First-principles data

Crystal & Space group & Theory & Remark & Density of states within about 0.2 eV of the Fermi level [states/eV per atom] \\
\hline
NbAu5 & Cmmm & r2SCAN+rVV10 & doubtful: the average over energy may be far from the value at the Fermi level itself, and can even change the other way & 0.785 \\
HgPd$_{2}$Pt$_{2}$ & Immm & HSE06 hybrid DFT & - & 0.618 \\
RuPb2 & I4/mcm & rev-vdW-DF2 & - & 0.931 \\
SeTi$_{2}$ & P6$_{3}$/mmc & rev-vdW-DF2 & - & 0.651 \\